Computed values

crystal; theory; remark; Cahill-Pohl minimum thermal conductivity at room temperature [W m-1 K-1]; Cahill-Pohl lower limit to the thermal conductivity at high T [W m-1 K-1]; longitudinal acoustic (LA) sound velocity v_LA [km s⁻¹]; shear wave velocity [km s⁻¹]
amorphous Ta0.69Si0.31Ox; r²SCAN+rVV10; a learned potential made the glass; 0.78; 0.85; 4.20; 2.37